Simulation summary

| crystal | symmetry | case | functional | remark | formation energy [eV per atom] |
|---|---|---|---|---|---|
| Zr4NiPt3Ge4 | Pm | - | r²SCAN-L | doubtful: it includes the strain energy of another functional's geometry | -0.91 |
| SrCuZnGe2 | I-4m2 | - | GGA-PBEsol | - | -0.42 |
| O₆SbY₃ | R-3, No. 148 | - | GGA-PBEsol | - | -3.03 |
| Bi₂La₂SSc₄ | Cm, No. 8 | - | r2SCAN meta-GGA | - | -0.86 |
| Mg2SnO4 | Cmc21 | - | GGA-PBEsol | - | -2.31 |
| IrSiZr | Pnma, No. 62 | - | HSE06 hybrid DFT | - | -1.30 |
| Ga₂Pb | I4/mmm, No. 139 | - | HSE06 hybrid DFT | - | 0.10 |
| Ge₃S₈Sr₂ | C2/m, No. 12 | - | GGA-PBEsol | - | -0.79 |
| Cl₄PbRb₂ | C2/m, No. 12 | - | HSE06 hybrid DFT | doubtful: it relaxed to a cell whose proportions differ from the given one's by over 8% | -1.70 |
| Ti6CoCu | I4/mmm | - | r²SCAN-L | doubtful: it includes the strain energy of another functional's geometry | -0.10 |
| ordered ZnS₀.₄Se₀.₄Te₀.₂ | C2/m, No. 12 | - | GGA-PBEsol | - | -0.41 |
| Y3AsOS2 | C2/m | - | MS1 | doubtful: it includes the strain energy of another functional's geometry | -2.31 |
| SnTe3 | P4/nmm | started as P21/m | rVV10 | - | -0.11 |
| NbNiPd | Pmmn, No. 59 | - | r2SCAN meta-GGA | - | -0.30 |
| Ba₄O₁₀Si₃ | I4/mmm, No. 139 | - | SevenNet-0 (machine-learned potential) | - | -2.54 |
| CoFeSe₃ | Cmc2₁, No. 36 | - | GGA-PBEsol | - | -0.38 |
| Ni₇Rh₂ | Fmmm, No. 69 | - | HSE06 hybrid DFT | doubtful: the cell isn't fully relaxed | -0.12 |
| BiCaLi | P6₃/mmc, No. 194 | - | AM05 | - | -0.78 |
| CrSe₈Te₃ | P-3m1, No. 164 | - | DFT-LDA | doubtful: it includes the strain energy of another functional's geometry | -0.08 |
| Pb₇S₆Se₂Sn | P2/m, No. 10 | - | r2SCAN meta-GGA | - | -0.63 |
| GaH₅Na₂ | P4/mmm, No. 123 | - | N12 | - | 0.13 |
| L10 CoNi | - | P4/mmm symmetry prior to optimization | LAK | doubtful: it includes the strain energy of another functional's geometry | 0.01 |
| Cl₆RhSr | R-3m, No. 166 | - | GGA-PBEsol | - | -1.24 |
| IrO₆PtRa | P-31c, No. 163 | - | GAM | doubtful | -0.87 |